Computed values

At the AM05 level, Ta4Co7Cu [C2/m, No. 12] (under biaxial strain of +1% in the (100) plane) shows an atomic volume of 12 Å^3/atom.
According to SevenNet-l3i5 (machine-learned potential), CdSnSi2O6 [C2/c, No. 15] (under biaxial strain of +2.4% in the (001) plane) has an atomic volume of 14 Å^3/atom.
According to PET-OMat-S (machine-learned potential), RuNiAl2 [Cmmm, No. 65] has an atomic volume of 13 Å^3/atom.
At the PET-OMat-S+D3(BJ) (machine-learned potential) level, HfPtSe4 [P2/m, No. 10] (under biaxial strain of +1% in the (100) plane) shows an atomic volume of 23 Å^3/atom.
According to rigid-ion Morse (force field), TiGeO4 [P-421m, No. 113] (under biaxial strain of -2.25% in the (001) plane) has an atomic volume of 10 Å^3/atom.
According to LDA, In3Te4 [Fd-3m] has an atomic volume of 33 Å^3/atom.
At the PET-OMAD-S (machine-learned potential) level, InAl7N8 [P3m1, No. 156] shows an atomic volume of 11 Å^3/atom.
According to r²SCAN+D3(BJ)-ATM, Ti8C5 [R-3m, No. 166] (under biaxial strain of -1% in the (11-20) plane) has an atomic volume of 12 Å^3/atom.